Simulation summary

[PBEsol] Ti6Si6C11As in Cm, close pair: shortest As···As pair distance d_min = 3.164 Å